Calculated properties

Ir growth on Ir(211) by thermal ALD with alternating Ir(CH2CHCHCH2)Cp and HCOOH pulses, doses: 10 Pa for 2 s then 100 Pa for 10 s, with 5 s purges by a mean-field microkinetic model on optB88-vdW//rev-vdW-DF2 (worse than guessing on published processes) (remark: this model missed its lab check; every site acts as a step edge in the model; the precursor already loosens a ligand as it lands; the model has no sink for the precursor's carbon, so any that stays limits growth; no growth of Ir, with solid C favoured; that may be false, as this functional puts deposition too far uphill; a gap in growth may be false, as a full layer can jam in the model; the cycles swing, perhaps falsely, and their mean is taken) => net GPC (Ir, 400 °C) 0.093 atoms/nm²
bare (0001) surface of hexagonal La2O3, band of the Si-O stretch of O bonded to three La and Si (mixed with the symmetric N-C stretch of CH3 bonded to N; the higher in wavenumber of 2 such; one mode per cell) at the reacting site after the step SiMe3(NMe2) → SiMe3* + NMe2*, slab model with a cell area of 1.2 nm² by r2SCAN+rVV10 (remark: not checked against measurements; the product may have lower forms) => out-of-plane IR intensity per cell 74 km/mol
CH2CHCH2(ads) on (Al,Ir)-terminated IrAl(110) with preadsorbed Al (3.9 nm⁻²), periodic surface cell of 1.02 square nanometres by rev-vdW-DF2 => q_ads (Bader) -0.87 e, change in work function due to adsorption -0.69 eV, highest unscaled harmonic adsorbate frequency ω_max 3054 cm^-1
cubic intermetallic AuAl2 (space group Fm-3m), La diffusing by the vacancy mechanism, replacing aluminum, with an aluminum-site vacancy as its partner by RPBE on r2SCAN geometries (remark: not checked against measurements) => vacancy–solute binding energy, positive for attraction 1.66 eV
tetragonal (P42/nmc) Hf0.5Zr0.5O2 with N on 3.12% of the anion sites and compensating vacancies on 1.56% of the O sites, clamped to the polar phase's (111) plane at +2% biaxial strain, in its own lowest orientation, one quasi-random Hf16Zr16O61N2 cell by r2SCAN+rVV10 (remark: the tetragonal cell is distorted, and is tetragonal only on average) => mean Born charge of hafnium 5.23 e, mean Born charge of zirconium 5.30 e, mean Born charge of oxygen -2.65 e, mean Born charge of nitrogen -3.26 e
interstitial N at the Si-terminated CoSi2(111)/Ru(0001) coincidence interface, one solute per 0.86 nm² of interface, lattice-matched at 7:13 surface cells with a 5.2° twist, mismatch strain of 2% and 2% taken up by Ru by r2SCAN (remark: not checked against measurements; an idealized interface, with no sites tried inside the Ru; the conductor would break within itself first) => free-surface segregation energy from its most stable form, which pushes one Co off its site into an interstice, in bulk CoSi2 (negative if bound) (solute on the Ru fracture surface) -2.69 eV
reaction Mo(PhMe)2* + O* → Mo(cyclo[C(CH2)CHCHCHCHCH])(PhMe)* + OH* on Mo(110) precovered with 9.1 O per nm², periodic surface cell of 1.75 square nanometres by rev-vdW-DF2 (remark: this method missed its lab check on clean surfaces' barriers; includes a transfer of charge that depends on the cell, and is probably overstated; the barrier may be too high, as the path starts above the reactants' lowest state) => transition-state energy relative to the separately adsorbed reactants 1.70 eV
amorphous SiO2 surface with an OH density of 4.1 nm⁻², etch step (*O)2Si(OH)2 + H2O(g) + H2O(g) → (*O)Si(OH)3 + *OH + H2O(g) (H2O breaking the Si-O back bond, with a second H2O as the proton's relay), initial Si site coordination: 4 O at 1.60/1.63/1.64/1.64 Å, A_cell = 1.45 nm² by ωB97M-V//r2SCAN+rVV10 with a CCSD(T) cluster correction (remark: not checked against measurements; a better way to the gas may need less; one patch of a glass that a learned potential made; one site of one small amorphous model; the surface is metastable, as it has a lower form) => energy change on desorption of the gaseous product 0.66 eV
hydroxylated m-HfO2(001) slab with 7.6 bridge-bonded OH per nm² of surface, surface O atom (bonded to 2 Hf, and to Hf of the adsorbate; 0.2 Å below the adsorbate-free surface's top heavy atom) beside the adsorbed product of the step O-H* + O-Hf(C5H5)(NMe2)2* → (O)2Hf(C5H5)(NMe2)* + HNMe2 (earlier: HfCp(NMe2)3 binds at O-H and loses NMe2 as HNMe2), at a coverage of 0.95/nm² by r2SCAN ΔSCF on r2SCAN+rVV10 geometries (remark: its lab check passed, but had no case like this; the product may have lower forms) => O 1s core ionization energy (relative to the vacuum level of the surface with no adsorbate, calibrated using one experimental peak) 535.79 eV, O 1s core-level shift with respect to the substrate line 0.49 eV, ΔBE_initial(O 1s) vs. substrate peak 0.41 eV, O 1s XPS shift due to final-state effects, measured from the substrate's own peak 0.08 eV
rhombohedral LaAlO3 (space group R-3c), diffusion of interstitial Zn, path: the lowest for long-range travel, charge +2 by r2SCAN (remark: rough, as the host's stress is far from linear; not checked against measurements) => volume of migration, defined as +∂E_m/∂p 3.7 Å³, strain derivative of the migration barrier for biaxial strain in the (001) plane (tensile positive) -227 meV/%, (∂E_m/∂ε)_min over orientations, uniaxial stress along [100], tension positive -323 meV/%, max. dE_m/dε over orientations (uniaxial stress ∥ [100], tensile ε > 0) 85 meV/%
phosphosilicate glass (PSG) with P:Si = 1:8 (Si32P4O74 model), reaction P-O + HBr → P-Br + H-O of one molecule with one P-O bond, for one 1.55 Å bond taken as typical, with O (linking 1 P and 1 Si at 152°) displaced from the attacked P (4-fold coordinated by O) by r2SCAN+rVV10 (remark: not checked against measurements; the glass is a bond-switching model) => energy of the unreacted molecule adjacent to the bond vs. the isolated molecule and guest-free glass -0.10 eV
a-Al2O3 on monolayer WSe2, O dangling bond (backed by two Al) (charge -1; 1.3 Å into the amorphous Al2O3 from the interface; nearest its centre are O at 0.0 Å, Al at 1.7 Å and Al at 1.7 Å) in a stack by PBEsol on HSE06+D3(BJ) geometries (remark: atoms' shifts narrowly missed their lab check; one small model of the interface) => defect-induced O 1s core-level binding-energy shift without final-state effects, for an individual atom 2.9 Å from the defect centre -0.34 eV, defect-induced O 1s core-level binding-energy shift without final-state effects, for an individual atom 3.0 Å from the defect centre -0.56 eV, defect-induced Al 2p core-level binding-energy shift without final-state effects, for an individual atom 3.1 Å from the defect centre -0.04 eV, defect-induced Se 3d core-level binding-energy shift without final-state effects, for an individual atom 3.2 Å from the defect centre -0.23 eV, defect-induced O 1s core-level binding-energy shift without final-state effects, for an individual atom 3.3 Å from the defect centre -0.44 eV, defect-induced Se 3d core-level binding-energy shift without final-state effects, for an individual atom 3.4 Å from the defect centre -0.25 eV
cubic intermetallic RhAl (space group Pm-3m), Ta_Al defect, element-rich limits at μ_i = μ_i(pure element) or where a vacancy formation energy reaches zero, other compounds neglected by optB86b-vdW on r2SCAN geometries (remark: not checked against measurements; may not be converged with the cell's size) => solution energy of Ta under Rh-rich conditions, relative to bulk Ta -0.17 eV, solution energy of Ta under Al-rich conditions, relative to bulk Ta 1.56 eV
HfO2/SiO2 on a (001)-oriented silicon substrate, Si atom (bonded to 3 Si at 2.34 to 2.40 Å and 1 Al at 2.38 Å; bonded to the added Al; 1.7 Å into the Si from the Si/SiO2 interface at the channel's upper face) at a Si dangling bond (backed by two Si and one O) with Al in place of the Si (charge 0; 0.7 Å into the Si from the Si/SiO2 interface at the channel's upper face) in a stack by HSE06 (remark: one small model of the interface) => Si IAO charge (ground state) -0.27 e
vacant O site near the interface between SiO2 and relaxed Si0.25Ge0.75(001), 2-coordinated site (all Si) in amorphous SiO2, 4.0 Å away from interface 1 by HSE06 (remark: one site in one model; one charge is only metastable; not converged with the cell's size; this method missed its lab check) => total mass-weighted displacement, +2/+1 4.1 amu^½ Å
AlN(0001), with three F for every four top Al atoms, recoil ejection of Al from the surface, kick along the outward normal to the Al atom, which has 3 Al-N and 2 Al-F bonds to the surface and lies 1.69 Å below the highest atom, 1.00 nm² cell at 0 K, one trajectory after a recoil of 18.23 eV by r2SCAN molecular dynamics => instantaneous E_k of Al in the surface-normal direction at 41.78 fs 5.97 eV, instantaneous E_k of Al in the surface-normal direction at 48.82 fs 4.92 eV, instantaneous E_k of Al in the surface-normal direction at 58.16 fs 3.80 eV, instantaneous E_k of Al in the surface-normal direction at 68.61 fs 2.97 eV, instantaneous E_k of Al in the surface-normal direction at 80 fs 2.61 eV